Computed values

Q: What does HSE06 ΔSCF on r2SCAN+rVV10 geometries give for a surface Hf atom (bonded to 6 O, and to O of the adsorbate; 1.9 Å below the adsorbate-free surface's top heavy atom; one of 2 alike) beside the adsorbed product of the step W(CO)6 → W(CO)5* + CO on hydroxylated m-HfO2(-111) with terminal and bridging OH coverages of 2.3 and 2.3 nm⁻² (areal coverage of 0.76 per square nanometer) (remark: its lab check passed, but had no case like this; its calibration, in a metal, may not carry over; the product may have lower forms; less sure for a transition metal in a compound)?
A: The Hf 4f7/2 core ionization energy (relative to the vacuum level of the surface with no adsorbate, calibrated using one experimental peak) is 21.50 eV.